{"compound": "COH adsorbate on Ru(10-11)", "method": "rev-vdW-DF2", "remark": "this method missed its lab check", "formation energy relative to CH₄(g), H₂O(g) and H₂(g) [eV]": 0.48}